Simulation summary

crystal & space group & system & theory & remark & E$_{vac}$ − E$_{F}$ [eV] \\
\hline
WSeTe & - & Ga$_\text{W}$ center in a sheet, Ga doping level: 12.5% & HSE06 & doubtful & 5.15 \\
SrPtAl$_{2}$ & R$\bar{3}$m, rhombohedral & (11$\bar{2}$0) facet, film thickness 10.8 Å & MGGAC & - & 3.79 \\
WMoCrC$_{3}$ & P3m1, trigonal & (11$\bar{2}$0) facet, film thickness 4.3 Å & PBEsol & - & 4.43 \\
PdV$_{2}$Te$_{6}$ & C2/m, monoclinic & 2D sheet, 1-layer & r²SCAN+D3(BJ) & - & 5.03 \\
VMoNbS$_{6}$ & Cm, monoclinic & 2D sheet, N = 2 layers & optB88-vdW & doubtful & 6.08 \\
TiPd$_{3}$ & I4/mmm, tetragonal & (100) facet, film thickness 9.7 Å & r2SCAN & - & 4.44 \\
La$_{4}$Zn$_{3}$Ga & R$\bar{3}$m, rhombohedral & (11$\bar{2}$0) facet, film thickness 13.1 Å & GAM & doubtful: the cell's symmetry or starting geometry may have kept it from a lower structure & 2.99 \\
Rh$_{8}$In & I4/mmm, tetragonal & (100) facet, film thickness 8.1 Å & LDA & - & 4.57 \\
Mn$_{2}$Te$_{3}$ & P6$_{3}$/mcm, hexagonal & (10$\bar{1}$1) facet, film thickness 4.0 Å & PBEsol & - & 4.78 \\
Hf$_{3}$RuPd$_{2}$ & P4/mmm, tetragonal & (110) facet, film thickness 6.8 Å & LDA & - & 3.89 \\
TaIrCo & P6$_{3}$/mmc, hexagonal & (10$\bar{1}$0) facet, film thickness 3.7 Å & N12 & - & 3.75 \\
SrRuIrSi2 & I-4m2 & (100) surface, 12.5 Å film & MVS & - & 3.90 \\
TiNi$_{4}$ & I4/m, tetragonal & (110) facet, film thickness 11.9 Å & WC & - & 4.29 \\
NbSn$_{2}$ & I4/mmm, tetragonal & (001) facet, film thickness 13.9 Å & r2SCAN & - & 4.01 \\
ZnAl & P4/nmm & (100) surface, 9.8 Å film & PBEsol & doubtful & 4.18 \\
Th$_{2}$Ge & - & film with its surfaces parallel to the (101) planes, t ≈ 12 Å, outermost Ge atoms replaced with Sn & SG4 & - & 3.26 \\
SrY$_{4}$Se$_{5}$ & C2/m, monoclinic & (100) facet, film thickness 11.8 Å & r²SCAN+SOC & - & 3.20 \\
Au2Cu & I4/mmm & (001) surface, 11.0 Å film & PBEsol & doubtful & 5.12 \\
MoNiB2 & Pnma & (001) surface, 13.4 Å film & r2SCAN & - & 4.54 \\
PdTe$_{5}$ & P2/m, monoclinic & (100) facet, film thickness 20.3 Å & r²SCAN+SOC & - & 4.87 \\
MnRuIrGe & F$\bar{4}$3m, cubic & (110) facet, film thickness 6.3 Å & PBEsol & - & 4.79 \\
YNiGe$_{2}$ & Cmcm, orthorhombic & (100) facet, film thickness 8.1 Å & HSE06 & - & 4.00 \\
Gd2AgZn & P4/mmm & (110) surface, 7.6 Å film & r2SCAN & - & 3.36 \\
MnRhCoSi & F-43m & (110) surface, 4.1 Å film & r2SCAN & - & 4.52 \\
Y$_{6}$PtZn$_{5}$ & Cmmm, orthorhombic & (010) facet, film thickness 7.4 Å & HSE06 & - & 3.62 \\
Mo6Ni7 & R-3m & (10-11) surface, 8.0 Å film & LDA & - & 4.31 \\
InAl$_{5}$ & P4/mmm, tetragonal & (110) facet, film thickness 4.2 Å & r2SCAN & - & 4.37 \\
(001)-oriented orthorhombic MoTiV2O8 surface & No. 71 & t_film = 9.8 Å & r2SCAN & - & 5.24 \\
Y3AuZn2 & P-3m1 & (11-20) surface, 12.5 Å film & HSE06 & - & 3.57 \\
Nb$_{2}$W & - & film with its surfaces parallel to the (001) planes, t ≈ 10 Å, outermost Nb atoms replaced with Ta & PBEsol & - & 4.14 \\
CaMg$_{2}$Ir & Cmcm, orthorhombic & (110) facet, film thickness 11.7 Å & rev-vdW-DF2 & - & 3.71 \\
MgScAu2 & Fm-3m & (110) surface, 11.7 Å film & HSE12s & - & 3.90 \\